Simulation summary

[PET-OMAD-S (machine-learned potential)] wurtzite BeTe: elastic stiffness constant C44 = 34.65 GPa
[PBE+D3(BJ)] tetragonal Mg₃Ga₂O₅Cl₂ (I4/mmm, no. 139): formation enthalpy = -1.9 eV per atom
[r²SCAN] Be2Zn3Se2Te3 (R3m): mh* (harmonic average over directions) = 0.317 m_e
[HSE06@PBE] Zr2SnPtSe8, sheet, +1.6% uniaxial strain along a shortest lattice vector: ionization energy = 5.9 eV
[GGA-PBE] tetragonal TaWAl₆ (P4/mmm, no. 123): bulk modulus B0 = 132 GPa
[GGA-PBEsol] rhombohedral PtNi₃Si₄ (R3, no. 146), -4.5% biaxial strain in the (0001) plane: density of states N(E) averaged over approximately EF ± 0.2 eV = 0.439 states/eV per atom, strain energy Es = 29.62 meV/atom, direction-averaged in-plane stress σip (positive for tension) = -9.022 GPa
[GGA-PBEsol] ZrTi3Nb2N6 (P4/mmm), +4.5% uniaxial strain along [100]: mean atomic volume = 10 Å³ per atom
[GGA-PBE] rhombohedral Ga₂AlInO₆ (R3, no. 146), -2% biaxial strain in the (0001) plane: strain energy Es = 11.90 meV/atom, direction-averaged in-plane stress σip (positive for tension) = -9.021 GPa
[GGA-PBE] orthorhombic Co₃NiSi₈ (Pmmm, no. 47): density of states N(E) averaged over approximately EF ± 0.4 eV = 0.276 states/eV per atom
[GGA-PBE] tetragonal RhNiAl₂ (P4/mmm, no. 123): bulk modulus B0 = 175 GPa
[rVV10] PbZnS2 (P-6m2): mean atomic volume = 28 Å³ per atom
[GGA-PBEsol] TaVS5 (I4mm): density of states N(E) averaged over approximately EF ± 0.2 eV = 0.590 states/eV per atom
[SevenNet-l3i5 (machine-learned potential)] CuCd2ZnO4 (P3m1): elastic stiffness constant C44 = 13.96 GPa
[GGA-PBEsol] orthorhombic In₂Ga₂P₃Sb (Amm2, no. 38), Pm order: calculated bandgap = 0.0 eV
[MACE-MPA-0 (machine-learned potential)] Ba2PbMoO6 (P4/mmm): lowest optical phonon frequency at Γ (imaginary shown as negative) = -67.64 1/cm
[GGA-PBE] rhombohedral SrMgOS (R3m, no. 160), at 12 GPa: change in cell volume = -12.41 %